Computed values

- ZnSb2 (Pna21): hybrid DFT (HSE06) (remark: without LO-TO splitting) highest-frequency Γ mode without LO–TO splitting 207 cm^-1
- tetragonal NaLaGeO₄ (P4/nmm), lattice parameters set to NaLaHfO₄ values: DFT-PBEsol (remark: without LO-TO splitting) highest-frequency Γ mode without LO–TO splitting 760 cm^-1
- cubic MnCo₃ (Pm3̄m): DFT (LDA) (remark: without LO-TO splitting) highest-frequency Γ mode without LO–TO splitting 291 cm^-1
- rhombohedral InGaSSe₂ (R3m): r2SCAN+D3(BJ) (remark: without LO-TO splitting) highest-frequency Γ mode without LO–TO splitting 409 cm^-1
- gamma-FeSi₂, under biaxial strain of +2.4% in the (001) plane: PET-OMat-S (machine-learned potential) (remark: without LO-TO splitting) highest-frequency Γ mode without LO–TO splitting 320 cm^-1
- orthorhombic PbSi₃CGe₃ (Pmm2): DFT (r2SCAN) (remark: without LO-TO splitting) highest-frequency Γ mode without LO–TO splitting 749 cm^-1
- orthorhombic GaAl₂P₃ (Immm): DFT-PBEsol (remark: without LO-TO splitting) highest-frequency Γ mode without LO–TO splitting 315 cm^-1
- trigonal Ta₂TiSi₂C₅ (P3m1), under biaxial strain of -4.5% in the (112̄0) plane: PET-OMAD-S (machine-learned potential) (remark: without LO-TO splitting) highest-frequency Γ mode without LO–TO splitting 842 cm^-1
- orthorhombic CaAuAg (Imma): MACE-MPA-0 (machine-learned potential) (remark: without LO-TO splitting) highest-frequency Γ mode without LO–TO splitting 168 cm^-1
- cubic VRhSb (F4̄3m), P = 7.5 GPa: DFT-PBEsol (remark: without LO-TO splitting) highest-frequency Γ mode without LO–TO splitting 247 cm^-1
- orthorhombic ordered Sn₀.₂₅Si₀.₇₅ (Imm2), +0.8% [001] uniaxial strain: DFT-PBEsol (remark: without LO-TO splitting) highest-frequency Γ mode without LO–TO splitting 459 cm^-1
- hexagonal NaCuSe (P6̄m2): vdW-DF (remark: without LO-TO splitting) highest-frequency Γ mode without LO–TO splitting 188 cm^-1
- tetragonal ordered Ba₀.₅Sr₀.₅Cu (P4/mmm): DFT-PBEsol (remark: without LO-TO splitting) highest-frequency Γ mode without LO–TO splitting 125 cm^-1
- Hf4SnPbAs6 (I-42m), +0.8% biaxial strain in the (100) plane: SevenNet-l3i5 (machine-learned potential) (remark: without LO-TO splitting) highest-frequency Γ mode without LO–TO splitting 222 cm^-1
- tetragonal ordered Pt₄CuZn₀.₅Hg₀.₅ (I4/mmm): MACE-MPA-0 (machine-learned potential) (remark: without LO-TO splitting) highest-frequency Γ mode without LO–TO splitting 197 cm^-1
- Ti2SnN (R-3m): DFT (r2SCAN) (remark: without LO-TO splitting) highest-frequency Γ mode without LO–TO splitting 583 cm^-1